Mo3Se6TaTe2 (space group P1), Br incorporated on the Te sublattice (Br_Te) (next to 1 Mo and 2 Ta), 1 of 4 replaced; rev-vdW-DF2; electronic DOS in a window of about ±0.4 eV centered on the Fermi energy 0.248 states/eV per atom
TiAl3-type Pd3V, Sn incorporated on the Pd sublattice (Sn_Pd) (site 2 of 2), 1 of 24 replaced; DFT-PBEsol; electronic DOS in a window of about ±0.4 eV centered on the Fermi energy 0.859 states/eV per atom; spin polarization near the Fermi level 32.72 %; total spin moment per cell 5.759 μB; largest on-site spin moment 0.738 μB
Ca5Bi3O12 (space group P-62m), neutral O vacancy (5-fold site), 40-atom cell; WC; electronic DOS in a window of about ±0.4 eV centered on the Fermi energy 0.079 states/eV per atom
C5Ta2Zr4 (space group C2/m); r2SCAN+SOC; electronic DOS in a window of about ±0.4 eV centered on the Fermi energy 0.276 states/eV per atom
La2P2Y (space group P4/mbm); DFT-PBEsol; electronic DOS in a window of about ±0.4 eV centered on the Fermi energy 0.781 states/eV per atom
Al12Si (space group Im-3); DFT (LDA) (remark: doubtful); electronic DOS in a window of about ±0.4 eV centered on the Fermi energy 0.437 states/eV per atom
CuPd2Pt6 (space group P-6m2); r2SCAN+D3(BJ)+SOC; electronic DOS in a window of about ±0.4 eV centered on the Fermi energy 1.137 states/eV per atom
Al3IrSc4 (space group Pmmm), neutral missing Al atom (v_Al) (next to 6 Al and 8 Sc), simulation box of 32 atoms; DFT-PBEsol; electronic DOS in a window of about ±0.4 eV centered on the Fermi energy 0.507 states/eV per atom
Ag2InSSe2 (space group Cc), Ga incorporated on the In sublattice (Ga_In), 1 of 6 replaced; HISS; electronic DOS in a window of about ±0.4 eV centered on the Fermi energy 0.447 states/eV per atom
CaMg2Zn9 (space group C2/m); DFT-r2SCAN; electronic DOS in a window of about ±0.4 eV centered on the Fermi energy 0.263 states/eV per atom
B11 AgTi (space group P4/nmm), Sc incorporated on the Ti sublattice (Sc_Ti), 1 of 16 replaced; DFT-r2SCAN; electronic DOS in a window of about ±0.4 eV centered on the Fermi energy 0.489 states/eV per atom
C3Hf2Nb (space group P-3m1), Ti incorporated on the Nb sublattice (Ti_Nb), 1 of 4 replaced; DFT-HSE06; electronic DOS in a window of about ±0.4 eV centered on the Fermi energy 0.178 states/eV per atom